crystal; system; method; remark; reaction enthalpy at 298 K [kJ/mol]; reaction entropy at 298 K and 1 bar [J/(mol K)]
the gas-phase reaction SiH3(hmds) → SiH2 + SiMe3(NHSiMe3); hmds: bis(trimethylsilyl)amido; PBE0-D3(BJ); not checked against measurements; 288.7; 170